Relaxed structures from a DFT study of interstitial H at the perfect 60° dislocation in C (Fd-3m)

They can include metastable forms and reference structures, such as a clean host or a free molecule. Learned potentials proposed many of the starting structures, and made any amorphous part.

The defect in the dipole's cell (C576H, charge -3), relaxed in r2SCAN:
577
Lattice="12.0139 -12.4428 -0.6618 14.2418 12.4428 0.4701 0 0 10.0687" pbc="T T T"
C 11.343 -0.289 -0.097
C 15.655 -0.233 -0.065
C 17.014 0.328 -0.082
C 12.978 -10.645 0.02
C 14.502 -10.142 0.037
C 10.174 -2.401 0.03
C 14.478 -2.344 0.02
C 11.548 -1.851 -0.008
C 15.894 -1.793 0.018
C 10.157 -10.094 0.056
C 10.255 -8.557 0.095
C 14.611 -8.59 0.071
C 16.129 -8.097 0.104
C 11.709 -8.048 0.078
C 11.743 -6.507 0.089
C 16.144 -6.517 0.112
C 8.884 -6.01 0.145
C 13.192 -5.988 0.08
C 8.87 -4.507 0.13
C 13.156 -4.434 0.064
C 17.593 -4.385 0.134
C 10.265 -3.949 0.081
C 14.593 -3.905 0.063
C 18.83 -2.221 0.105
C 7.422 -2.118 0.141
C 7.452 -6.494 0.217
C 17.629 -5.985 0.154
C 19.063 -3.768 0.168
C 7.206 -0.677 0.197
C 6.019 -4.046 0.324
C 4.588 -4.477 0.391
C 6.043 -2.589 0.356
C 21.043 -1.595 0.357
C 25.518 -0.262 0.43
C 21.263 -0.112 0.372
C 22.742 0.336 0.433
C 3.334 -1.873 0.519
C 22.955 1.87 0.539
C 3.571 -0.32 0.627
C 0.767 0.25 0.634
C 5.08 0.114 0.69
C 5.431 1.655 0.747
C 20.226 2.573 0.693
C 20.245 4.031 0.73
C 21.677 4.462 0.666
C 19.064 0.649 0.817
C 18.81 6.48 0.839
C 18.845 2.099 0.897
C 7.213 2.152 0.913
C 7.144 3.775 0.889
C 8.648 4.36 0.936
C 17.388 4.5 0.921
C 8.616 5.976 0.917
C 17.377 5.998 0.91
C 16.077 2.392 1.028
C 11.66 3.895 1.007
C 15.991 3.939 0.979
C 13.101 4.424 1.003
C 13.069 5.977 0.986
C 10.112 6.505 0.958
C 14.521 6.496 0.975
C 14.558 8.039 0.985
C 10.132 8.09 0.965
C 16.016 8.548 0.966
C 11.66 8.579 0.995
C 11.786 10.13 1.029
C 16.12 10.09 1.005
C 13.302 10.632 1.043
C 10.586 0.224 1.137
C 10.339 1.784 1.051
C 14.701 1.842 1.072
C 11.767 2.335 1.051
C 9.232 -0.337 1.15
C 13.505 -0.264 1.181
C 17.848 -0.125 1.197
C 14.893 0.279 1.163
C 10.817 -10.626 1.292
C 12.296 -10.118 1.29
C 12.409 -8.57 1.325
C 13.895 -8.061 1.331
C 13.925 -6.505 1.341
C 10.994 -4.454 1.34
C 15.36 -4.415 1.342
C 12.41 -3.92 1.315
C 12.303 -2.364 1.27
C 16.698 -2.285 1.333
C 9.444 -1.918 1.287
C 13.704 -1.827 1.255
C 18.156 -1.685 1.315
C 9.561 -8.034 1.375
C 9.592 -6.515 1.389
C 18.391 -6.506 1.44
C 11.022 -5.993 1.356
C 15.4 -5.989 1.357
C 8.165 -4.05 1.417
C 16.821 -3.863 1.365
C 8.128 -2.582 1.36
C 6.733 -6.007 1.518
C 6.738 -4.531 1.531
C 19.867 -4.288 1.466
C 21.423 -3.798 1.545
C 21.572 -2.218 1.589
C 23.139 -1.775 1.649
C 20.575 0.519 1.561
C 3.896 -3.949 1.688
C 3.963 -2.431 1.737
C 5.365 -2.015 1.7
C 23.365 -0.224 1.684
C 24.862 0.268 1.704
C 22.292 2.414 1.832
C 7.129 -0.619 1.901
C 5.659 -0.499 1.933
C 1.424 -0.279 1.883
C 2.94 0.219 1.906
C 20.869 1.996 1.857
C 22.365 3.931 1.886
C 3.165 1.762 1.955
C 4.763 2.232 2.005
C 4.848 3.806 2.04
C 19.528 4.507 2.043
C 6.384 4.306 2.115
C 19.529 5.984 2.059
C 7.864 6.511 2.146
C 8.041 1.685 2.244
C 18.158 2.506 2.193
C 9.426 3.856 2.226
C 18.109 4.005 2.156
C 10.894 4.406 2.246
C 15.264 4.441 2.241
C 10.858 5.98 2.229
C 15.239 5.98 2.225
C 12.337 6.495 2.243
C 16.67 6.502 2.189
C 16.702 8.019 2.203
C 8.341 0.154 2.31
C 12.546 1.818 2.333
C 16.821 1.898 2.292
C 9.528 2.286 2.269
C 13.949 2.354 2.315
C 13.847 3.909 2.269
C 12.371 8.051 2.252
C 13.86 8.559 2.256
C 13.977 10.107 2.29
C 15.46 10.615 2.289
C 11.347 -0.288 2.429
C 12.737 0.255 2.413
C 17.063 0.347 2.434
C 12.969 -10.643 2.533
C 14.479 -10.141 2.548
C 14.481 -2.34 2.542
C 11.551 -1.851 2.515
C 15.902 -1.789 2.543
C 15.686 -0.23 2.453
C 10.146 -10.102 2.571
C 10.248 -8.561 2.612
C 14.606 -8.588 2.587
C 11.706 -8.051 2.595
C 16.131 -8.096 2.625
C 11.741 -6.508 2.606
C 16.149 -6.511 2.63
C 13.192 -5.988 2.597
C 13.157 -4.434 2.582
C 10.265 -3.952 2.604
C 14.595 -3.903 2.582
C 10.176 -2.403 2.553
C 7.383 -2.041 2.572
C 7.45 -6.502 2.738
C 8.884 -6.016 2.673
C 17.643 -5.977 2.673
C 8.871 -4.516 2.659
C 17.608 -4.362 2.652
C 19.113 -3.764 2.693
C 19.036 -2.141 2.66
H 19.268 0.175 2.659
C 6.022 -4.03 2.836
C 20.855 -1.649 2.829
C 4.59 -4.473 2.907
C 6.039 -2.554 2.86
C 25.516 -0.261 2.948
C 21.161 -0.113 2.878
C 22.694 0.317 2.941
C 3.34 -1.875 3.042
C 22.927 1.861 3.054
C 3.59 -0.329 3.16
C 5.173 0.115 3.23
C 0.758 0.25 3.15
C 20.224 2.545 3.214
C 21.673 4.453 3.186
C 5.445 1.655 3.278
C 20.242 4.012 3.251
C 18.866 2.035 3.421
C 7.146 3.767 3.415
C 17.396 4.485 3.437
C 8.618 5.975 3.432
C 17.381 5.991 3.425
C 18.813 6.48 3.356
C 7.207 2.147 3.451
C 16.085 2.388 3.548
C 11.662 3.893 3.522
C 15.996 3.933 3.496
C 8.65 4.359 3.454
C 13.102 4.422 3.52
C 13.07 5.976 3.503
C 10.113 6.505 3.473
C 14.522 6.494 3.492
C 14.559 8.037 3.503
C 10.133 8.09 3.478
C 16.017 8.545 3.485
C 11.661 8.579 3.513
C 16.122 10.088 3.527
C 10.545 0.224 3.641
C 19.103 0.575 3.62
C 10.347 1.782 3.562
C 14.708 1.84 3.589
C 11.772 2.331 3.563
C 11.793 10.131 3.553
C 13.304 10.632 3.566
C 9.146 -0.355 3.662
C 13.518 -0.264 3.697
C 14.908 0.279 3.682
C 10.81 -10.629 3.809
C 12.294 -10.119 3.808
C 12.407 -8.572 3.843
C 13.894 -8.062 3.849
C 12.411 -3.921 3.833
C 12.307 -2.364 3.788
C 16.724 -2.29 3.842
C 9.425 -1.902 3.795
C 13.709 -1.827 3.773
C 17.845 -0.139 3.806
C 9.559 -8.04 3.894
C 9.592 -6.522 3.908
C 13.926 -6.505 3.858
C 11.022 -5.996 3.873
C 15.402 -5.987 3.874
C 10.996 -4.456 3.857
C 15.364 -4.414 3.858
C 8.145 -4.011 3.921
C 16.831 -3.86 3.88
C 8.091 -2.494 3.863
C 18.201 -1.676 3.873
C 18.397 -6.511 3.96
C 6.732 -6.005 4.033
C 6.733 -4.523 4.044
C 19.876 -4.305 3.991
C 21.416 -3.81 4.064
C 21.507 -2.237 4.101
C 23.11 -1.771 4.148
C 3.903 -3.947 4.206
C 5.407 -2.006 4.224
C 23.337 -0.229 4.196
C 24.851 0.266 4.216
C 20.552 0.506 4.171
C 3.981 -2.427 4.258
C 1.416 -0.28 4.393
C 2.917 0.213 4.412
C 3.139 1.765 4.449
C 20.867 1.99 4.397
C 22.285 2.408 4.357
C 22.362 3.926 4.406
C 5.743 -0.529 4.512
C 4.703 2.214 4.513
C 4.843 3.794 4.559
C 6.393 4.29 4.64
C 19.528 4.499 4.563
C 19.53 5.98 4.575
C 18.166 2.49 4.719
C 9.436 3.858 4.741
C 18.113 3.99 4.676
C 10.861 5.981 4.746
C 15.241 5.977 4.742
C 7.87 6.505 4.665
C 16.673 6.496 4.705
C 16.705 8.018 4.719
C 8.096 1.681 4.792
C 12.549 1.817 4.849
C 16.828 1.888 4.816
C 9.554 2.279 4.773
C 13.953 2.352 4.833
C 13.849 3.907 4.786
C 10.898 4.407 4.762
C 15.267 4.438 4.759
C 12.338 6.495 4.76
C 12.37 8.05 4.769
C 13.858 8.558 4.773
C 13.975 10.106 4.808
C 15.454 10.613 4.805
C 11.349 -0.289 4.938
C 8.402 0.119 4.902
C 12.74 0.255 4.922
C 11.549 -1.851 5.026
C 15.686 -0.232 4.985
C 17.054 0.335 4.98
C 12.973 -10.645 5.055
C 10.144 -10.105 5.089
C 14.49 -10.142 5.07
C 10.247 -8.563 5.13
C 14.608 -8.59 5.106
C 11.706 -8.052 5.113
C 16.132 -8.098 5.138
C 11.741 -6.509 5.123
C 16.15 -6.512 5.146
C 13.192 -5.988 5.114
C 13.158 -4.434 5.098
C 10.264 -3.95 5.115
C 14.598 -3.903 5.097
C 10.173 -2.402 5.065
C 14.489 -2.342 5.055
C 15.917 -1.79 5.061
C 8.881 -6.012 5.181
C 17.645 -5.978 5.189
C 8.868 -4.508 5.165
C 17.611 -4.364 5.17
C 19.115 -3.773 5.216
C 7.419 -2.109 5.177
C 19.043 -2.147 5.2
C 7.198 -0.662 5.24
C 7.449 -6.5 5.254
C 4.588 -4.481 5.425
C 6.019 -4.046 5.358
C 6.041 -2.587 5.391
C 20.831 -1.66 5.357
C 21.144 -0.131 5.417
C 25.51 -0.262 5.464
C 22.686 0.307 5.463
C 3.319 -1.883 5.552
C 22.925 1.855 5.574
C 3.543 -0.349 5.658
C 5.022 0.105 5.716
C 0.761 0.25 5.668
C 5.235 1.587 5.743
C 20.218 2.544 5.744
C 21.671 4.453 5.704
C 20.24 4.011 5.774
C 7.197 3.766 5.938
C 17.382 5.984 5.943
C 18.812 6.473 5.874
C 18.871 2.018 5.973
C 7.423 2.216 6.002
C 11.664 3.895 6.04
C 15.998 3.929 6.015
C 8.666 4.38 5.972
C 13.103 4.423 6.037
C 17.397 4.476 5.958
C 8.632 5.981 5.951
C 13.07 5.976 6.02
C 10.118 6.511 5.992
C 14.521 6.493 6.008
C 14.557 8.035 6.019
C 10.134 8.091 5.999
C 16.013 8.543 5.999
C 11.656 8.581 6.029
C 16.115 10.08 6.038
C 10.358 1.784 6.088
C 14.71 1.837 6.109
C 11.775 2.334 6.085
C 16.09 2.384 6.069
C 11.77 10.131 6.063
C 13.295 10.633 6.078
C 9.237 -0.338 6.183
C 13.515 -0.265 6.218
C 10.593 0.224 6.171
C 14.909 0.277 6.206
C 10.812 -10.629 6.326
C 12.296 -10.12 6.326
C 12.409 -3.921 6.348
C 12.304 -2.364 6.302
C 9.445 -1.917 6.32
C 13.707 -1.828 6.287
C 17.915 -0.142 6.311
C 19.113 0.616 6.284
C 12.408 -8.572 6.36
C 13.895 -8.062 6.365
C 9.559 -8.037 6.41
C 9.591 -6.517 6.423
C 13.926 -6.506 6.374
C 11.021 -5.994 6.389
C 15.402 -5.988 6.389
C 10.994 -4.455 6.373
C 15.363 -4.415 6.373
C 16.83 -3.861 6.397
C 8.126 -2.575 6.394
C 16.724 -2.289 6.359
C 18.207 -1.685 6.399
C 18.397 -6.511 6.473
C 19.874 -4.31 6.513
C 8.163 -4.047 6.451
C 6.731 -6.008 6.553
C 6.737 -4.53 6.565
C 21.415 -3.812 6.588
C 21.502 -2.24 6.629
C 3.895 -3.949 6.721
C 5.362 -2.011 6.732
C 23.104 -1.772 6.666
C 23.335 -0.231 6.713
C 24.85 0.266 6.734
C 20.525 0.494 6.684
C 3.96 -2.432 6.769
C 7.122 -0.594 6.916
C 1.421 -0.28 6.918
C 2.929 0.214 6.941
C 20.87 1.982 6.915
C 22.287 2.407 6.875
C 22.362 3.926 6.923
C 5.647 -0.492 6.957
C 3.151 1.763 7
C 4.731 2.212 7.016
C 4.852 3.793 7.061
C 6.397 4.296 7.143
C 19.525 4.498 7.085
C 19.529 5.98 7.095
C 18.108 3.996 7.21
C 7.871 6.504 7.183
C 16.669 6.501 7.22
C 16.701 8.018 7.234
C 8.351 0.166 7.337
C 8.11 1.715 7.27
C 16.832 1.885 7.34
C 9.567 2.288 7.324
C 18.162 2.49 7.263
C 9.444 3.863 7.265
C 13.848 3.908 7.302
C 10.901 4.411 7.283
C 15.265 4.44 7.274
C 10.863 5.984 7.265
C 15.239 5.979 7.258
C 12.338 6.497 7.277
C 12.37 8.051 7.286
C 13.858 8.559 7.289
C 13.975 10.107 7.322
C 15.457 10.614 7.321
C 12.738 0.254 7.447
C 12.548 1.817 7.37
C 13.95 2.353 7.35
C 11.551 -1.852 7.547
C 11.349 -0.289 7.462
C 15.693 -0.236 7.509
C 17.084 0.322 7.505
C 12.972 -10.644 7.575
C 10.15 -10.103 7.605
C 14.487 -10.141 7.592
C 10.25 -8.561 7.646
C 14.609 -8.59 7.622
C 11.707 -8.052 7.629
C 16.135 -8.099 7.65
C 11.741 -6.508 7.64
C 13.191 -5.989 7.63
C 13.156 -4.435 7.614
C 10.266 -3.952 7.637
C 14.593 -3.905 7.612
C 10.176 -2.403 7.585
C 14.478 -2.343 7.566
C 7.383 -2.03 7.603
C 15.898 -1.795 7.572
C 16.149 -6.514 7.66
C 8.883 -6.016 7.706
C 17.641 -5.979 7.703
C 8.871 -4.515 7.692
C 17.604 -4.369 7.685
C 19.108 -3.775 7.735
C 19.01 -2.164 7.718
C 7.449 -6.502 7.772
C 4.59 -4.468 7.939
C 6.022 -4.025 7.869
C 6.04 -2.548 7.891
C 20.84 -1.656 7.895
C 21.141 -0.124 7.932
C 25.515 -0.262 7.978
C 22.691 0.312 7.981
C 3.341 -1.874 8.076
C 22.935 1.86 8.089
C 3.593 -0.328 8.193
C 0.759 0.25 8.184
C 21.672 4.451 8.221
C 5.178 0.116 8.257
C 5.463 1.653 8.285
C 20.224 2.53 8.266
C 20.239 4.007 8.291
C 7.152 3.772 8.442
C 18.812 6.485 8.389
C 18.876 2.016 8.546
C 7.229 2.149 8.456
C 15.992 3.939 8.529
C 8.655 4.361 8.489
C 17.388 4.504 8.469
C 8.619 5.974 8.471
C 13.069 5.977 8.538
C 17.377 6.002 8.457
C 10.113 6.506 8.511
C 14.521 6.495 8.526
C 14.558 8.038 8.536
C 10.13 8.091 8.521
C 16.017 8.547 8.517
C 11.658 8.579 8.546
C 10.35 1.784 8.606
C 14.702 1.841 8.623
C 11.773 2.331 8.608
C 16.079 2.39 8.58
C 11.663 3.895 8.56
C 13.102 4.423 8.555
C 11.785 10.13 8.575
C 16.122 10.089 8.56
C 13.301 10.632 8.59
C 9.147 -0.355 8.688
C 13.508 -0.264 8.73
C 10.545 0.224 8.677
C 14.893 0.276 8.716
C 10.818 -10.626 8.843
C 12.298 -10.119 8.844
C 12.305 -2.365 8.82
C 9.426 -1.902 8.828
C 13.705 -1.828 8.804
C 17.889 -0.176 8.832
C 12.41 -8.571 8.877
C 13.896 -8.062 8.882
C 9.565 -8.035 8.927
C 9.595 -6.519 8.941
C 13.924 -6.507 8.892
C 11.024 -5.994 8.907
C 15.398 -5.992 8.906
C 10.997 -4.455 8.89
C 15.357 -4.421 8.889
C 12.411 -3.921 8.866
C 16.813 -3.871 8.91
C 8.092 -2.494 8.893
C 16.683 -2.298 8.853
C 18.139 -1.723 8.905
C 18.391 -6.506 8.991
C 19.865 -4.299 9.032
C 8.146 -4.011 8.953
C 6.733 -6 9.065
C 6.734 -4.52 9.076
C 21.415 -3.801 9.112
C 3.903 -3.943 9.24
C 21.547 -2.223 9.157
C 23.129 -1.775 9.171
C 23.361 -0.225 9.226
C 24.861 0.267 9.247
C 20.629 0.48 9.207
C 19.135 0.579 9.228
C 3.984 -2.423 9.292
C 5.41 -2.005 9.258
C 1.421 -0.278 9.429
C 2.932 0.219 9.449
C 20.903 1.997 9.427
C 22.308 2.417 9.391
C 22.371 3.933 9.439
C 5.757 -0.531 9.542
C 3.167 1.763 9.5
C 4.772 2.236 9.543
C 4.851 3.808 9.584
C 19.525 4.514 9.593
C 19.53 5.99 9.607
C 18.096 4.034 9.706
C 6.387 4.309 9.661
C 7.865 6.508 9.701
C 16.67 6.506 9.739
C 8.048 1.665 9.796
C 16.811 1.906 9.843
C 9.531 2.279 9.822
C 18.136 2.563 9.755
C 9.426 3.853 9.778
C 13.846 3.91 9.82
C 10.895 4.405 9.799
C 15.263 4.443 9.792
C 10.858 5.98 9.782
C 15.239 5.982 9.776
C 12.337 6.495 9.795
C 16.705 8.024 9.753
C 12.37 8.051 9.803
C 13.858 8.559 9.806
C 13.974 10.107 9.839
C 15.457 10.615 9.838
C 8.396 0.111 9.928
C 12.544 1.819 9.886
C 13.947 2.354 9.868
C 12.732 0.255 9.956
